| Compound | System | Theory | Remark | Gibbs free energy barrier at 25 °C (largest rise from the reactants or any preceding minimum) [kJ/mol] | Decadic logarithm of the Eyring–Polanyi rate per bond in s⁻¹ at 25 °C with etchant at 1 mol dm⁻³ | log k2 (Eyring, per bond, k2 in M⁻¹ s⁻¹, 25 °C, infinite dilution) |
|---|---|---|---|---|---|---|
| wet-etch step in which aqueous H2O2 breaks the Ge-O bond of the GeO2 cluster model GeCl(OH)2-OGeH3 while keeping its own O-O bond | with 3 extra explicit water molecules and 1 M etchant, via an associative route | ωB97M-V/SMD//B3LYP-D4 | this method missed its lab check | 48.8 | 4.3 | 4.3 |